{"compound": "intermediate in the aqueous cleavage of the Si-B bond of SiH2(OH)-BH3⁻ (a cluster model of boron-doped silicon) by OH⁻ with N(CH3)4⁺", "system": "3 further explicit waters, etchant at 1 mol/L, its parts already together, direct path with no adduct; at this point: with the bond whole", "method": "B3LYP-D4/C-PCM", "d(Si–B) for the bond to the leaving group [Å]": 2.415}